Computed values

Q: What does transition-state theory on HSE06-D3(BJ)//r2SCAN+rVV10 give for the reaction Ge-H* + ZrCp(NMe2)3 → Ge-NMe2* + ZrH(C5H5)(NMe2)2 (ligand's swap with surface hydrogen) on Ge(100)-(2×1)-H with singly H-terminated dimer atoms (1.28 nm² slab cell) (remark: not checked against measurements; a lower path may exist; the products lie above the transition state)?
A: The log10 k (s⁻¹) for barrier crossing from the adsorbed state, 100 °C is -1.0, the log10 k (s⁻¹) for barrier crossing from the adsorbed state, 200 °C is 1.6, the log10 k (s⁻¹) for barrier crossing from the adsorbed state, 300 °C is 3.4 and the log10 k (s⁻¹) for barrier crossing from the adsorbed state, 400 °C is 4.6.

Q: What does transition-state theory on HSE06-D3(BJ)//r2SCAN+rVV10 give for the reaction O-H* + O-VOCl2* → (O)2VOCl* + HCl (later ligand exchange; following O-H* + VOCl3 → O-VOCl2* + HCl; the grafted V is bonded to one O of the surface) on a-SiO2 with 4.1 OH/nm² (1.45 nm² slab cell) (remark: r2SCAN+rVV10 missed its lab check on barriers; one patch of a glass that a learned potential made)?
A: The log10[k(100 °C)/s⁻¹], starting from the first state of the path is 3.4, the log10[k(200 °C)/s⁻¹], starting from the first state of the path is 5.1, the log10[k(300 °C)/s⁻¹], starting from the first state of the path is 6.2 and the log10[k(400 °C)/s⁻¹], starting from the first state of the path is 7.0.

Task: estimate the transition-state theory on RPBE//r2SCAN+rVV10 result for the etch step (*N)SiF3 + HF(g) + H2O(g) → *NH + H2O(g) + SiF4(g) (HF breaking the last Si-N back bond, with H2O as the proton's relay; once the site has reacted with 2 HF) on a-Si3N4 slab carrying 4.3 F and 4.3 NH per nm² of surface (initial coordination shell of the reacting Si: 3 F at 1.57, 1.57 and 1.58 Å plus 1 N at 1.68 Å, scissile bond 1.68 Å, supercell area 1.16 nm²) (remark: r2SCAN+rVV10 missed its lab check on barriers; a higher saddle may lie on the way; its edge-sharing tetrahedra may be unusually reactive; one patch of a glass that a learned potential made; one site of one small amorphous model; the reference surface relaxed to a lower form; the surface is metastable, as it has a lower form).
Answer: log₁₀ of the surface reaction rate constant k (s⁻¹) from the adsorbed state at 25 °C -13.7, log₁₀ of the surface reaction rate constant k (s⁻¹) from the adsorbed state at 250 °C -3.7 and log₁₀ of the surface reaction rate constant k (s⁻¹) from the adsorbed state at 600 °C 1.6

Q: What does transition-state theory on HSE06-D3(BJ)//r2SCAN+rVV10 give for the reaction N-AlCl2* + NH2 → N-AlCl(NH2)* + Cl (ligand's substitution by a radical; following N-H* + AlCl3 → N-AlCl2* + HCl; the grafted Al is bonded to one N and two NH2 of the surface) on (NH2 + H)/AlN(10-10) at a coverage of one NH2 on each surface Al and one H on each surface N (periodic cell with a 0.93 nm² cross section) (remark: not checked against measurements; a barrierless path may exist; the products lie above the transition state)?
A: The log10 k for the surface reaction of the adsorbed reactant (k in s⁻¹, 300 °C) is 6.5 and the log10 k for the surface reaction of the adsorbed reactant (k in s⁻¹, 400 °C) is 7.2.

Q: What does transition-state theory on HSE06-D3(BJ)//r2SCAN+rVV10 give for the reaction O-H* + O-Al(OiPr)2* → (O)2Al(OiPr)* + iPrOH (later ligand exchange; following O-H* + Al(OiPr)3 → O-Al(OiPr)2* + iPrOH; the grafted Al is bonded to one O and two OH of the surface) on hydroxylated α-Al2O3(0001) with 15.3 bridging OH per nm² (periodic cell with a 1.37 nm² cross section) (remark: r2SCAN+rVV10 missed its lab check on barriers; the products lie above the transition state)?
A: The log_10 of the elementary rate constant k in s⁻¹ for passage over the barrier at T = 100 °C is 8.5, the log_10 of the elementary rate constant k in s⁻¹ for passage over the barrier at T = 200 °C is 9.4, the log_10 of the elementary rate constant k in s⁻¹ for passage over the barrier at T = 300 °C is 10.0 and the log_10 of the elementary rate constant k in s⁻¹ for passage over the barrier at T = 400 °C is 10.4.

Q: What does transition-state theory on rev-vdW-DF2//r2SCAN+rVV10 give for the reaction O-Zr(C5H5)(NMe2)2* + H2O → O-Zr(C5H5)(NMe2)(OH)* + HNMe2 (co-reactant's ligand exchange; following O-H* + ZrCp(NMe2)3 → O-Zr(C5H5)(NMe2)2* + HNMe2; the grafted Zr is bonded to one O and one OH of the surface) on a-HfO2 (6.7 OH/nm²) (periodic cell with a 1.19 nm² cross section) (remark: r2SCAN+rVV10 missed its lab check on barriers; one patch of a glass that a learned potential made)?
A: The log10 k for the surface reaction of the adsorbed reactant (k in s⁻¹, 300 °C) is 7.5 and the log10 k for the surface reaction of the adsorbed reactant (k in s⁻¹, 400 °C) is 8.1.

Task: estimate the transition-state theory on r2SCAN+rVV10 result for the reaction CH3* + H* → CH4(g) (recombinative desorption) at two neighbouring top atoms (C-CH3 and C-H) on otherwise H-covered diamond(111) surface (periodic cell with a 0.88 nm² cross section) (remark: this method missed its lab check on barriers; a spin crossing wasn't calculated).
Answer: log_10 of the elementary rate constant k in s⁻¹ for passage over the barrier at T = 700 °C -1.9, log_10 of the elementary rate constant k in s⁻¹ for passage over the barrier at T = 900 °C 1.1 and log_10 of the elementary rate constant k in s⁻¹ for passage over the barrier at T = 1100 °C 3.3

Task: estimate the transition-state theory on r2SCAN+rVV10 result for the reaction CH3* + H* → CH4(g) (recombinative desorption) at two top atoms that face each other across a trough (Ge-CH3 and Ge-H) on otherwise H-terminated Si(110) (1.25 nm² slab cell) (remark: this method missed its lab check on barriers; a state with two lone dangling bonds may have a lower, spin-polarized form).
Answer: log10[k(400 °C)/s⁻¹], starting from the first state of the path -4.3, log10[k(600 °C)/s⁻¹], starting from the first state of the path -0.3, log10[k(800 °C)/s⁻¹], starting from the first state of the path 2.2 and log10[k(1000 °C)/s⁻¹], starting from the first state of the path 3.9

Q: What does transition-state theory on rev-vdW-DF2//r2SCAN+rVV10 give for the etch step (*Si)2(*SiCl)SiCl + H2O(g) → (*Si)2SiCl(OH) + *SiHCl (H2O breaking the Si-Si dimer bond) on Cl/Si(100)-(2×1) with Cl-Si-Si-Cl dimers (periodic slab with a lateral area of 1.18 nm²) (remark: r2SCAN+rVV10 missed its lab check on barriers)?
A: The log₁₀ of the surface reaction rate constant k (s⁻¹) from the adsorbed state at 25 °C is -11.0, the log₁₀ of the surface reaction rate constant k (s⁻¹) from the adsorbed state at 250 °C is -1.0 and the log₁₀ of the surface reaction rate constant k (s⁻¹) from the adsorbed state at 600 °C is 4.3.

Task: estimate the transition-state theory on ωB97M-V//r2SCAN+rVV10 result for the reaction AlMe2* → AlMe* + Me* (further dissociation; following AlMe3 → AlMe2* + Me*; the grafted Al is bonded to two O and one Zn of the surface) on bare wurtzite ZnO(10-10) (1.34 nm² cell) (remark: not checked against measurements).
Answer: log10 of the rate coefficient for crossing the barrier, in s⁻¹, at 100 °C 5.5, log10 of the rate coefficient for crossing the barrier, in s⁻¹, at 200 °C 7.4, log10 of the rate coefficient for crossing the barrier, in s⁻¹, at 300 °C 8.6 and log10 of the rate coefficient for crossing the barrier, in s⁻¹, at 400 °C 9.4

Task: estimate the transition-state theory on r2SCAN+rVV10 result for the reaction H2O(g) → OH* + H* (dissociative adsorption) at the two atoms of one dimer (bare Si and bare Si) on otherwise H-covered 3C-SiC(001)-2×1 (1.52 nm² cell) (remark: this method missed its lab check on barriers).
Answer: log10 k (s⁻¹) for barrier crossing from the adsorbed state, 1100 °C 12.3, log10 k (s⁻¹) for barrier crossing from the adsorbed state, 1350 °C 12.5 and log10 k (s⁻¹) for barrier crossing from the adsorbed state, 1600 °C 12.6

Q: What does transition-state theory on r2SCAN+rVV10 give for the ligand transfer F* + TiCl4 → Cl* + TiFCl3, which hands Cl to a top La atom (originally bonded to 9 F; already with 2 Cl in place of as many F) on LaF3(0001) (1.33 nm² cell) (remark: this method missed its lab check on barriers; a higher saddle may lie on the way; other bonds change too; the products lie above the transition state)?
A: The log10 k (k in s⁻¹) at 150 °C, starting from the adsorbed state is 9.2, the log10 k (k in s⁻¹) at 250 °C, starting from the adsorbed state is 9.9 and the log10 k (k in s⁻¹) at 350 °C, starting from the adsorbed state is 10.4.

Task: estimate the transition-state theory on ωB97M-V//r2SCAN+rVV10 result for the reaction Al(CH3)2* → AlCH3* + CH3* (decomposition of an adsorbed fragment; the group's CH3 moves to a surface Ga atom that is two bonds from its site, and its Al atom bonds to a surface As atom that is bonded to its site) at a threefold atom at the trench's edge and the dimer atom that it bears (Ga-CH3 and As-Al(CH3)2) on otherwise clean GaAs(001)-β2(2×4) (2.55 nm² cell) (remark: r2SCAN+rVV10 missed its lab check on barriers; the surface rearranged as it relaxed).
Answer: log10 of the rate coefficient for crossing the barrier, in s⁻¹, at 400 °C 4.0, log10 of the rate coefficient for crossing the barrier, in s⁻¹, at 550 °C 5.5 and log10 of the rate coefficient for crossing the barrier, in s⁻¹, at 700 °C 6.6

Task: estimate the transition-state theory on HSE06-D3(BJ)//r2SCAN+rVV10 result for the ligand transfer F* + HI → I* + HF, which hands I to a top In atom (originally bonded to 3 O and 3 F) on fluorine-terminated bixbyite-type In2O3(111) with a F surface density of 3.4 nm⁻² (lateral cell area of 1.78 nm²) (remark: r2SCAN+rVV10 missed its lab check on barriers; the reagent may bind far more strongly at the surface's O).
Answer: log10 k (k in s⁻¹) at 150 °C, starting from the adsorbed state 6.0, log10 k (k in s⁻¹) at 250 °C, starting from the adsorbed state 7.1 and log10 k (k in s⁻¹) at 350 °C, starting from the adsorbed state 7.9

Q: What does transition-state theory on RPBE//r2SCAN+rVV10 give for the etch step *WO2F + *F → WO2F2(g) (the W is an adatom, and takes F from the terrace) on W(110) with a terrace F coverage of 0.9 nm⁻² (lateral cell area of 1.13 nm²) (remark: not checked against measurements; a higher saddle may lie on the way; the products lie above the transition state; the saddle may be that of another motion)?
A: The log10 of the rate coefficient for barrier crossing in s⁻¹ at 25 °C is 11.0, the log10 of the rate coefficient for barrier crossing in s⁻¹ at 250 °C is 11.7 and the log10 of the rate coefficient for barrier crossing in s⁻¹ at 600 °C is 12.0.

Q: What does transition-state theory on r2SCAN+rVV10 give for the reaction Br* + H* → HBr(g) (recombinative desorption) at facing atoms of two dimer rows (Ge-Br and Sn-H) on otherwise bare Ge(001)-(2×1) (2.56 nm² slab cell) (remark: this method missed its lab check on barriers; the products lie above the transition state)?
A: The log10 of the rate coefficient for crossing the barrier, in s⁻¹, at 300 °C is 4.4, the log10 of the rate coefficient for crossing the barrier, in s⁻¹, at 400 °C is 5.7 and the log10 of the rate coefficient for crossing the barrier, in s⁻¹, at 500 °C is 6.6.